DFT results

formula, symmetry, system, functional, remark, 3D migration barrier [eV], energy of the highest solute–vacancy exchange transition state above the lowest-energy solute–vacancy pair [eV]
OsAl, Pm-3m, "Li migration by the vacancy mechanism, on Os's site, paired with a vacancy of Os", RPBE on r2SCAN geometries, not checked against measurements; an upper bound; activation energies built on it missed their lab check, 2.77, 1.14